DFT-r2SCAN predicts that rhombohedral Ac₄NaAsTe₄(0001) [R3̄m, no. 166] has a surface energy of 0.31 J/m2.
DFT-PBE predicts that hexagonal MoZrP(101̄0) [P6̄2m, no. 189] has a surface energy of 2.20 J/m2.
DFT-r2SCAN predicts that orthorhombic MgSr₂Ge₂(010) [Cmcm, no. 63] has a surface energy of 0.41 J/m2.
DFT-PBE gives rhombohedral Ti₂CsS₄(101̄4) [R3̄m, no. 166] a surface energy of 0.24 J/m2.
DFT-r2SCAN predicts that the (111) surface of Mg2Pt [Fddd] has a surface energy of 1.19 J/m2.
DFT-r2SCAN gives cubic CuNiLa₂(331) [Fm3̄m, no. 225] (no spin) a surface energy of 0.88 J/m2.
DFT-r2SCAN predicts that alpha-Ta(310) has a surface energy of 2.75 J/m2. Measurements on Ta (bcc, Im-3m) find a mean surface energy of 2.8 J/m².
r²SCAN+rVV10 predicts that the (0001) surface of LuInSe2 [R-3m] (another cut) (remark: may be polar) has a surface energy of 0.66 J/m2.
DFT-PBE gives orthorhombic Au₂BaCs(001) [Pmmn, no. 59] a surface energy of 0.04 J/m2.
DFT-r2SCAN predicts that the (110) surface of KRhIn3 [Pm-3m] has a surface energy of 0.62 J/m2.
r²SCAN+rVV10 gives monoclinic FeSbS(001) [P2₁/c, no. 14] (no spin) a surface energy of 1.36 J/m2.
r²SCAN+rVV10 gives tetragonal PdTi(110) [P4/mmm, no. 123] a surface energy of 2.20 J/m2.
DFT-r2SCAN predicts that orthorhombic AlAcGe(011) [Imma, no. 74] has a surface energy of 0.92 J/m2.
DFT-r2SCAN gives orthorhombic Cu₄Zr₃Ge₄(015) [Immm, no. 71] a surface energy of 1.47 J/m2.
r²SCAN+rVV10 predicts that cubic BiPtCa(100) [F4̄3m, no. 216] has a surface energy of 1.02 J/m2.
DFT-r2SCAN gives cubic PdLu₂Li(111) [Fm3̄m, no. 225] (another cut) a surface energy of 1.05 J/m2.
r²SCAN+rVV10 predicts that monoclinic AuCuO₃(111̄) [Cc, no. 9] (remark: may be polar) has a surface energy of 1.17 J/m2.
DFT-PBE gives cubic Cu(331) [Fm3̄m, no. 225] a surface energy of 1.53 J/m2. Measurements on Cu (Fm-3m) find a mean surface energy of 1.72 J/m² (polycrystal).
r²SCAN+rVV10 gives monoclinic Ba₃PN(102̄) [P2₁/c, no. 14] a surface energy of 0.52 J/m2.
r²SCAN+rVV10 gives trigonal Tl₂Pd₃Cs(0001) [P3̄m1, no. 164] (another cut) a surface energy of 0.57 J/m2.
r²SCAN+rVV10 predicts that a (100)-oriented surface of demicheleite-(I) (BiSI) has a surface energy of 0.24 J/m2.
r²SCAN+rVV10 predicts that tetragonal PbSe₃(103) [I4/mcm, no. 140] has a surface energy of 0.19 J/m2.
r²SCAN+rVV10 gives tetragonal Be₄LaKN₄(001) [P4/nbm, no. 125] (another cut) (remark: may be polar) a surface energy of 1.01 J/m2.
DFT-r2SCAN gives the (10-11) surface of Pt3P2 [R-3m] a surface energy of 0.63 J/m2.
r²SCAN+rVV10 predicts that the (001) surface of Lu3InSe6 [C2/m] (another cut) (remark: may be polar) has a surface energy of 0.61 J/m2.
DFT-r2SCAN predicts that tetragonal Be₁₂W(100) [I4/mmm, no. 139] has a surface energy of 2.47 J/m2.
DFT-r2SCAN predicts that the (100) surface of kappa-Co3AlC [Pm-3m] has a surface energy of 2.05 J/m2.
r²SCAN+rVV10 predicts that the (11-21) surface of ThAu2 [P6/mmm] has a surface energy of 1.64 J/m2.
r²SCAN+rVV10 predicts that the (331) surface of LiGaGe [F-43m] (remark: may be polar) has a surface energy of 0.90 J/m2.
DFT-r2SCAN predicts that rhombohedral AuCoO₂(011̄5) [R3̄m, no. 166] (no spin) has a surface energy of 1.52 J/m2.
r²SCAN+rVV10 gives the (100) surface of orthorhombic LaInO3 [Pnma] a surface energy of 1.37 J/m2.
r²SCAN+rVV10 predicts that 4H-PbI₂(0001) has a surface energy of 0.09 J/m2.